DFT results

DD-PBE0 on HSE06 geometries predicts that Ga on Al's site next to a vacancy of O in theta-Al2O3 (C2/m) (charge -1, spin 1/2, on the Al site with 4 O at a mean 1.77 Å and the O site with 3 Al at a mean 1.79 Å, about C1 symmetry, nucleus: Al with 3 O at 1.81 to 1.88 Å and 1 Ga at 2.42 Å, 2.99 Å from the atom with the most spin) (remark: the isotropic part lacks core polarization) has a ²⁷Al isotropic hyperfine coupling constant of -1.66 MHz and a b(²⁷Al) = (A∥ − A_iso)/2 of 17.5 MHz. HSE06 predicts that a nearest-neighbor Be_Al–Ge_Al pair in w-AlN (charge -1, spin 1/2, about Cs symmetry, nucleus: Al with 4 N at 1.86 to 1.90 Å, 3.16 Å from the atom with the most spin, mean of 2 alike) (remark: this charge is never the stable one; rough, as it's sensitive to the k-mesh; the isotropic part lacks core polarization) has a ²⁷Al isotropic hyperfine coupling constant of 13.5 MHz and a b(²⁷Al) = (A∥ − A_iso)/2 of 1.46 MHz.